Calculated properties

- gaseous HfCl3(OCH2CF3), name: trichloro(2,2,2-trifluoroethoxo)hafnium: ωB97M-V//ωB97X-D3(BJ) Hf-centred 5d character of the orbital holding the additional electron in the structurally relaxed anion 60 %, Hf-centred 6s character of the orbital holding the additional electron in the structurally relaxed anion 25 %, Cl-centred 3p character of the orbital holding the additional electron in the structurally relaxed anion 6 %, fraction of the relaxed anion's excess-electron orbital outside the occupied free-atom shells 8 %, √⟨r²⟩ of the excess-electron orbital at the anion's equilibrium structure 1.7 Å
- gas-phase DEA reaction NbFCl + e⁻ → NbF + Cl⁻: CCSD(T)//ωB97X-D3(BJ) (remark: not checked against measurements) thermodynamic threshold (T = 0 K) 1.67 eV
- the gas-phase reaction HfI(OMe)3 → Hf(OMe)3 + I: CCSD(T)//PBE0-D3(BJ) (remark: not checked against measurements) bond dissociation enthalpy, ΔH_298 378.0 kJ mol⁻¹
- Si–N bond scission in Si(CH$_3$)(NH$_2$)$_2$-NHSiH$_3$, a molecular model of SiCN, via acidic hydrolysis with H$_3$O⁺ in water, 3 further explicit waters, etchant at 1 mol/L, an alternative to the lowest path found, associative path: ωB97M-V/C-PCM//B3LYP-D4 (remark: this method missed its lab check; ωB97M-V's Si-N barriers are far below those from measured etch rates) Gibbs energy of activation at 25 °C taken as the largest increase from the reactants or any preceding minimum 82.4 kJ mol⁻¹
- tin-doped Hf$_{0.5}$Zr$_{0.5}$O$_2$ in the polar Pca2_1 phase, Sn on 12.5% of cation sites, stress-free, one quasi-random Hf14Zr14Sn4O64 cell, single domain, axis 1 the long one and 3 along the polarization as counted from fluorite: DFT (LDA) (remark: not checked against measurements) elastic modulus C44 90 GPa, elastic modulus C55 88 GPa, elastic modulus C66 130 GPa
- gaseous Si(vinyl)F3, name: trifluoro(vinyl)silane: ωB97M-V without VV10//ωB97X-D3(BJ) magnitude of the dipole moment 2.62 D
- α-quartz SiO2 [P3221], As on Si's site next to S on O's site, charge +1, atom: As with 3 O at 1.69 to 1.70 Å and 1 S at 2.10 Å, part of the defect: r²SCAN ΔSCF (remark: such values missed their lab check) As 3d binding energy minus that of arsenic substituting for silicon in charge state +1 -0.72 eV, initial-state term of ΔE$_B$(As 3d) (reference: As on the Si site, defect charge +1) -0.49 eV, final-state contribution to the As 3d core-level shift relative to As on the Si site in charge state +1 -0.23 eV
- gaseous Ir(iPr-amd)(chd), chd: 1,3-cyclohexadiene, iPr-amd: N,N'-diisopropylacetamidinato: PBE0-D3(BJ) magnitude of the dipole moment 2.20 D, HOMO energy level -5.12 eV, computed HOMO/LUMO gap, ΔE$_H$-L 4.31 eV, zero-point vibrational energy (ZPVE) 970.5 kJ mol⁻¹, standard molar entropy at 298 K 602 J/(mol K), harmonic IR peak position of the most intense band 1554 cm⁻¹
- O$_2$/a-Al$_2$O$_3$ with 7.2 surface OH groups per nm², coverage 0.90 per nm², intact: r²SCAN+rVV10 (remark: one small patch, and a learned potential made the glass; the surface is metastable, as it has a lower form) min. nonbonded d(O···Al), O in adsorbate, Al in surface 3.05 Å, largest adsorption-induced change in O-O bond length 0.000 Å
- CH$_3$OH adsorbed on the (100) facet of RuAl with Al as the terminating layer: detailed balance with unit sticking on optB88-vdW//rev-vdW-DF2 (remark: the same calculation in rev-vdW-DF2 missed its lab check on binding energies) log10(k$_{des}$/s⁻¹) at 200 °C 8.4, log10(k$_{des}$/s⁻¹) at 300 °C 9.7, log10(k$_{des}$/s⁻¹) at 400 °C 10.6
- MoSi$_2$ [I4/mmm], exchange of a host Si atom with a neighboring Si vacancy, 2.63 Å jump with fractional vector -0.5, -0.5, -0.17: RPBE (remark: not checked against measurements) forward hop barrier 0.52 eV
- amorphous In-Ga-Zn oxide (In:Ga:Zn = 1:3:2), Zn atom (bonded to 4 O; 3.43 Å from the defect) at an O vacancy (charge +2; the missing O was bonded to 1 In, 1 Ga and 1 Zn; nearest metals In at 2.4 Å, Zn at 2.4 Å, Ga at 3.2 Å, Ga at 3.3 Å and In at 3.4 Å): HSE06 on r²SCAN geometries (remark: such values missed their lab check; a learned potential made the glass; includes a lasting rearrangement of the glass) ⁶⁷Zn quadrupole coupling C_Q (eQV_zz/h) 28.5 MHz